Task: estimate the G0W0 from r²SCAN result for calcium sulfate (I41/amd).
Answer: computed smallest vertical QP gap minus fundamental QP gap (G₀W₀ without e–h interaction) 0.00 eV

Task: estimate the G0W0 from r²SCAN result for sodium tetrathiotantalate (P-43m).
Answer: computed smallest vertical QP gap minus fundamental QP gap (G₀W₀ without e–h interaction) 0.11 eV

Q: What does G0W0 from r²SCAN give for FLiBe (R-3)?
A: The computed smallest vertical QP gap minus fundamental QP gap (G₀W₀ without e–h interaction) is 0.00 eV.

Task: estimate the G0W0 from r²SCAN result for Ge4K2O9 (P63/m).
Answer: computed smallest vertical QP gap minus fundamental QP gap (G₀W₀ without e–h interaction) 0.21 eV

Task: estimate the G0W0 from r²SCAN result for ν-dysprosium borate (remark: 4f levels left out).
Answer: computed smallest vertical QP gap minus fundamental QP gap (G₀W₀ without e–h interaction) 0.00 eV

Task: estimate the G0W0 from r²SCAN result for perovskite sodium magnesium hydride.
Answer: computed smallest vertical QP gap minus fundamental QP gap (G₀W₀ without e–h interaction) 0.00 eV

Q: What does G0W0 from r²SCAN give for lithium aluminum disulfide (Pmc21)?
A: The computed smallest vertical QP gap minus fundamental QP gap (G₀W₀ without e–h interaction) is 0.02 eV.

Q: What does G0W0 from r²SCAN give for InLuN2 (R-3m)?
A: The computed smallest vertical QP gap minus fundamental QP gap (G₀W₀ without e–h interaction) is 0.30 eV.

Q: What does G0W0 from r²SCAN give for Ba5Nb4O15 (P-3m1)?
A: The computed smallest vertical QP gap minus fundamental QP gap (G₀W₀ without e–h interaction) is 0.00 eV.

Task: estimate the G0W0 from r²SCAN result for LuO3Rh perovskite.
Answer: computed smallest vertical QP gap minus fundamental QP gap (G₀W₀ without e–h interaction) 0.04 eV

Q: What does G0W0 from r²SCAN give for Ba2OS3Sn (Ama2)?
A: The computed smallest vertical QP gap minus fundamental QP gap (G₀W₀ without e–h interaction) is 0.02 eV.

Task: estimate the G0W0 from r²SCAN result for KSeH (P21/m).
Answer: computed smallest vertical QP gap minus fundamental QP gap (G₀W₀ without e–h interaction) 0.00 eV